Computed values

Within PBEsol ΔSCF on r2SCAN+rVV10 geometries, a surface Ta atom (bonded to 10 Ta, and to 2 O of the adsorbate; 0.1 Å above the adsorbate-free surface's top heavy atom) beside reacted H2O2 (split into 2 × OH (on Ta)) on uncovered (110) face of tantalum (coverage 0.81 per nm²) (remark: other products may be lower) is found to have a Ta 4f7/2 core-level binding energy (CLBE, Fermi-level reference, aligned to one measured peak) of 22.33 eV and a Ta 4f7/2 relative binding energy (substrate line set to zero) of 0.76 eV.
Within PBEsol ΔSCF on r2SCAN+rVV10 geometries, a surface Ta atom (bonded to 5 N, and to Se of the adsorbate; 0.6 Å below the adsorbate-free surface's top heavy atom) beside reacted H2Se (split into HSe (on Ta) and H (on N)) on bare, distorted (100) surface of cubic TaN (coverage 0.65 per nm²) (remark: its lab check passed, but had no case like this; the thin slab distorts; the surface is metastable, as it has a lower form; the slab is probably too thin, so it may be 0.4 eV off; its calibration, in a metal, may not carry over; other products may be lower) is found to have a Ta 4f7/2 core-level binding energy (CLBE, Fermi-level reference, aligned to one measured peak) of 23.65 eV.